RPBE run on Al diffusion along the Σ19 (116)[1-10] symmetric tilt grain boundary in bcc Mo (remark: the same calculation in r2SCAN missed its lab check; may depend on the cell's width; a lower path may exist) finished: E_m of the substitutional Al–Mo vacancy pair along [33-1] = 2.43 eV